Calculated properties

When In2(BF4)F [P-1] is calculated with an independent-particle absorption spectrum (r²SCAN, shifted to HSE06's gap), the birefringence at 589 nm is 1.112, the n(589 nm) is 2.22 and the theoretical absorption onset relative to the band gap is 0.15 eV.
We ran an independent-particle absorption spectrum (r²SCAN+rVV10, shifted to HSE06's gap) on CsBrCl4 [P-1] and found that its birefringence at 589 nm is 0.676, its n(589 nm) is 2.06 and its theoretical absorption onset relative to the band gap is 0.26 eV.
We ran an independent-particle absorption spectrum (r²SCAN+rVV10, shifted to HSE06's gap) on F7 Tc1 [No. 41] and found that its birefringence at 589 nm is 0.034, its n(589 nm) is 1.95 and its theoretical absorption onset relative to the band gap is 0.02 eV.
We ran an independent-particle absorption spectrum (r²SCAN+rVV10, shifted to HSE06's gap) on MgGa2S4 [R-3m] and found that its birefringence at 589 nm is 0.094, its n(589 nm) is 2.41 and its theoretical absorption onset relative to the band gap is 0.93 eV.
We ran an independent-particle absorption spectrum (r²SCAN+rVV10, shifted to HSE06's gap) on Cs2AgI5 [Pmm2] and found that its birefringence at 589 nm is 0.270, its n(589 nm) is 1.56 and its theoretical absorption onset relative to the band gap is 0.05 eV.
When Na3 Nb1 S4 [No. 217] is calculated with an independent-particle absorption spectrum (r²SCAN, shifted to HSE06's gap), the birefringence at 589 nm is 0.000, the n(589 nm) is 2.49 and the theoretical absorption onset relative to the band gap is 0.00 eV.
We ran DFT (r2SCAN) on tetragonal CsAuCl3 perovskite [I4/mmm] (gap: own, wavelength: 589, thickness: 30) and found that its birefringence at 589 nm is 0.670.
We ran an independent-particle absorption spectrum (r²SCAN+rVV10, shifted to HSE06's gap) on Br2 Nb1 Se2 [No. 12] and found that its birefringence at 589 nm is 0.353, its n(589 nm) is 2.86 and its theoretical absorption onset relative to the band gap is 0.10 eV.
When Au1 P1 Si1 [No. 160] is calculated with an independent-particle absorption spectrum (r²SCAN+rVV10, shifted to HSE06's gap), the birefringence at 589 nm is 0.052, the n(589 nm) is 3.95 and the theoretical absorption onset relative to the band gap is 0.20 eV.
We ran an independent-particle absorption spectrum (r²SCAN, shifted to HSE06's gap) on Cd1 Cs2 Se4 Ti1 [No. 70] and found that its birefringence at 589 nm is 0.129, its n(589 nm) is 2.22 and its theoretical absorption onset relative to the band gap is 0.21 eV.
We ran an independent-particle absorption spectrum (r²SCAN+rVV10, shifted to HSE06's gap) on LiScIn2Br6 [Fm-3m] and found that its birefringence at 589 nm is 0.000, its n(589 nm) is 2.21 and its theoretical absorption onset relative to the band gap is 0.21 eV.
When Rb2Hg3Sn2F12 [C2/m] is calculated with an independent-particle absorption spectrum (r²SCAN+rVV10, shifted to HSE06's gap), the birefringence at 589 nm is 0.647, the n(589 nm) is 1.93 and the theoretical absorption onset relative to the band gap is 0.07 eV.
Measurements on Ga2O3 (C2/m) find a refractive index of 1.95 (β, at 589 nm). When beta-Ga2O3 [No. 12] is calculated with an independent-particle absorption spectrum (r²SCAN+rVV10, shifted to HSE06's gap), the birefringence at 589 nm is 0.021, the n(589 nm) is 1.89 and the theoretical absorption onset relative to the band gap is 0.10 eV.
Experiment gives Sb2O3 (Pccn) a size of the birefringence of 0.17 (valentinite, single crystal) and a refractive index of 2.35 (valentinite, at 589 nm, anisotropic crystal). We ran an independent-particle absorption spectrum (r²SCAN, shifted to HSE06's gap) on valentinite (Sb2O3) and found that its birefringence at 589 nm is 0.177, its n(589 nm) is 2.25 and its theoretical absorption onset relative to the band gap is 0.23 eV.
In experiments on SnO2 (P42/mnm), the size of the birefringence is 0.097 (cassiterite (rutile), at 589 nm) and the refractive index is 2 (rutile, approximate). When tetragonal rutile SnO2 is calculated with an independent-particle absorption spectrum (r²SCAN, shifted to HSE06's gap), the birefringence at 589 nm is 0.074, the n(589 nm) is 1.98 and the theoretical absorption onset relative to the band gap is 0.78 eV.
When B1 Mg2 N3 Zn1 [No. 194] is calculated with an independent-particle absorption spectrum (r²SCAN+rVV10, shifted to HSE06's gap), the birefringence at 589 nm is 0.147, the n(589 nm) is 2.26 and the theoretical absorption onset relative to the band gap is 0.01 eV.